Simulation summary

Compound, Symmetry, Method, Remark, Result
CsMnSbCl6, P312, r²SCAN+U+rVV10, -, saturation magnetization 0.19 T
Ti6AuSn, Pm-3, r²SCAN, "metallic, and in good metals electrons carry most of the heat", Pugh ratio (K/G) 1.71; vl 5.60 km/s; transverse sound velocity 3.21 km/s; mean acoustic wave velocity 3.57 km/s; TD 412 K; minimum lattice thermal conductivity 1.0 W m⁻¹ K⁻¹